First-principles data

Calculations on the recoil ejection of H from the surface of H-terminated Si₀.₅Ge₀.₅(100)-(2×1) (one H per dimer atom) after addition of 3.3 HCl per nm² (momentum imparted along the outward normal to H lying 2.10 Å below the uppermost atom and held to the surface by 1 H-Ge bond, 1.22 nm² surface cell at 0 K) with r2SCAN molecular dynamics (remark: not checked against measurements) yield an estimated asymptotic outward kinetic energy of H for an initial recoil energy of 3.337 eV of 0.09 eV and an estimated asymptotic outward kinetic energy of H for an initial recoil energy of 4.753 eV of 1.53 eV.